DFT results

single quintuple layer of Ga₂S₂Se in the α-In₂Se₃ type with S-Ga-S-Ga-Se atomic sheets from the bottom, relaxed from a polar start, tetrahedral metal below and octahedral metal above; PBEsol (remark: not checked against measurements); lattice constant a: 3.654 angstrom; thickness d (outermost atomic plane to outermost atomic plane): 6.00 angstrom; signed height of the middle anion over the average metal z: 0.351 angstrom; out-of-plane 2D polarisation (positive upwards): -10.36 pC/m; electrostatic potential offset of the upper vacuum from the lower vacuum: -1.170 V